First-principles data

Solute Ga atoms in platinum dialuminide (PtAl2) [#225] (Δμi ≤ 0 and vacancy E_f ≥ 0 as the only bounds on the rich limits, no limits from other compounds) was studied in r2SCAN meta-GGA (remark: this method missed its lab check), where its activation energy for Al-vacancy-mediated diffusion at equilibrium under Pt-rich conditions, referenced to the most stable site equals 1.99 eV and its Al-rich equilibrium activation enthalpy of diffusion via V_Al, with its most stable site as the zero of energy equals 4.52 eV.